{"compound": "Ga4Si3O12", "space_group": "I-42d", "method": "hybrid DFT (HSE06)", "calculated band gap [eV]": 5.81}
{"compound": "Nb2NiO6", "space_group": "Pbcn", "method": "HSE06, on the structure from r2SCAN+U, of the electrons alone, at long wavelengths", "refractive index": 2.229, "birefringence": 0.114}